Simulation summary

ZnO (P63mc) at a doping level of 2.6×10²¹ cm⁻³ (6.25% substitution of Zn by Tl), periodic dopants in charge state q = 0, undoped lattice parameters from r2SCAN, w/o SOC; r2SCAN (remark: not checked against measurements); electron Fermi energy (E_F − E_c) from the unperturbed host band structure at the same carrier concentration: 1.769 eV; N(E_F) of the undoped host with rigid bands filled to the same electron concentration: 3.3e+21 per eV per cm³
(101) face of α-cristobalite SiO₂ carrying 4.9 OCH₃ per nm², etch step (*O)3Si(OCH3) + HF(g) → (*O)2SiF(OCH3) + *OH (HF breaking the Si-O back bond), periodic slab with a lateral area of 1.63 nm²; r2SCAN+rVV10 (remark: the product has a lower form); change in the slab's outward dipole per simulation cell from the unreacted surface to the products before desorption: 0.04 e Å